Simulation summary

With r2SCAN, we obtain for Sc$_{3}$IrGaAl$_{2}$Ge$_{2}$ [Amm2] a Sc 3d partial density of states at the Fermi level per eV per Sc atom of 0.51, an Ir 5d partial density of states at the Fermi level per eV per Ir atom of 0.19, a Ga 4s partial density of states at the Fermi level per eV per Ga atom of 0.014, a Ga 4p partial density of states at the Fermi level per eV per Ga atom of 0.13, an Al 3p partial density of states at the Fermi level per eV per Al atom of 0.11 and a Ge 4s partial density of states at the Fermi level per eV per Ge atom of 0.009.
With r2SCAN, we obtain for Cr3Si4 [I4/mmm] an intraband plasma frequency of 2.32 eV, an RMS Fermi velocity of 2.64 ×10⁵ m/s, a product of resistivity and mean free path of 25.6 ×10⁻¹⁶ Ω m², a smallest intraband plasma frequency of 1.69 eV, an ω$_{p}$,max of 2.58 eV and a ρλ product along the best axis of 21.7 ×10⁻¹⁶ Ω m².